DFT results

RhZnSn in F-43m | hybrid DFT (HSE06) (remark: doubtful: it includes the strain energy of another functional's geometry) | formation energy per atom: -0.43 eV/atom
Mg3Rh2Zn4 in C2/m | r²SCAN+SOC (remark: doubtful: it includes the strain energy of another functional's geometry) | formation energy per atom: -0.35 eV/atom
InGaTe3 in P21/c | hybrid DFT (HSE06) | formation energy per atom: -0.40 eV/atom
CeCuOTe in P4/nmm | optPBE-vdW (remark: doubtful: it includes the strain energy of another functional's geometry) | formation energy per atom: -1.86 eV/atom